Simulation summary

According to r²SCAN with HSE06 band edges, Er on Zr's site in RbZr2(PO4)3 in R-3c (in the growth that favours it most) (remark: further charges may be stable) has a formation energy with Fermi level in mid gap of 0.15 eV.
According to r²SCAN with HSE06 band edges, a Cl_O center in rhombohedral AlBiO3 in R3c (at the chemical potential limit most favorable to the defect) (remark: further charges may be stable) has a formation energy with Fermi level in mid gap of 3.29 eV.
At the r²SCAN with HSE06 band edges level, a Nd_Sc center in Sc2MgS4 in Fd-3m (at the chemical potential limit most favorable to the defect) shows a formation energy with Fermi level in mid gap of 0.70 eV.
According to r²SCAN with HSE06 band edges, a V_Ba center in TaBiBa2O6 in C2/m (at the chemical potential limit most favorable to the defect) (remark: The perfect crystal gains by a distortion that a defect or a carrier set off in another calculation, so it is probably unstable at 0 K, and these numbers are for the undistorted form) has a formation energy with Fermi level in mid gap of -0.85 eV.
At the r²SCAN with HSE06 band edges level, a Pb_Bi center in PdCuBiSe3 in P212121 (at the chemical potential limit most favorable to the defect) shows a formation energy with Fermi level in mid gap of 0.26 eV.
According to r²SCAN+rVV10 with HSE06 band edges, F on O's site in PtO2N2 in R-3m (in equilibrium with the phases into which the crystal would decompose) has a formation energy with Fermi level in mid gap of 1.08 eV.
According to r²SCAN with HSE06 band edges, a Co_Li center in BeLiN in P21/c (at the chemical potential limit most favorable to the defect) has a formation energy with Fermi level in mid gap of 1.74 eV.
According to r²SCAN with HSE06 band edges, a V_B center in Pb4O8BP in P21/c (at the chemical potential limit most favorable to the defect) has a formation energy with Fermi level in mid gap of 1.71 eV.
According to r²SCAN with HSE06 band edges, a V_Fe center in pyrite-type FeSe2 (at the chemical potential limit most favorable to the defect) (remark: further charges may be stable) has a formation energy with Fermi level in mid gap of -0.28 eV.
According to r²SCAN+rVV10 with HSE06 band edges, a H_i center in ilmenite-type SnTiO3 in R-3 (at the chemical potential limit most favorable to the defect) (remark: further charges may be stable) has a formation energy with Fermi level in mid gap of 1.25 eV.
According to r²SCAN+rVV10 with HSE06 band edges, a V_Se center in ordered AgAlTe0.5Se1.5 in C2 (growth environment most conducive to this defect, lattice site 4c (0.25, 0.27, 0.71)) has a formation energy with Fermi level in mid gap of 1.76 eV.
According to r²SCAN with HSE06 band edges, a Mg_Dy center in Bi2DyO4I in P4/mmm (at the chemical potential limit most favorable to the defect) has a formation energy with Fermi level in mid gap of 1.42 eV.